Calculations on AlInN4ScY in Pmm2 with DFT (LDA) yield an average volume per atom of 11 Å³/atom. With DFT-PBEsol, we obtain for GeSiSn in Cm an average volume per atom of 25 Å³/atom. Calculations on FeCo3PtNi3 in P-4m2 with EAM (force field) yield an average volume per atom of 11 Å³/atom. With DFT-PBE, we obtain for K8Sb5P in Cm an average volume per atom of 40 Å³/atom. Calculations on SnTi2Zn in Pmmm with DFT-PBE yield an average volume per atom of 18 Å³/atom. Calculations on ordered Sn0.5Si0.5C in P-4m2 with MACE-MPA-0 (machine-learned potential) yield an average volume per atom of 13 Å³/atom. Calculations on Ca3H2I4 in I4/mmm with DFT-r2SCAN yield an average volume per atom of 39 Å³/atom. With GFN1-xTB (tight binding), we obtain for CoNi3Si8 in Pmmm an average volume per atom of 15 Å³/atom.